Computed values

compound; space group; theory; mean distance between the tellurium site and the 4 closest atoms [Å]
Mg₃CdZn₄Te₈ (magnesium cadmium zinc telluride); #6; DFT (PBE); 2.757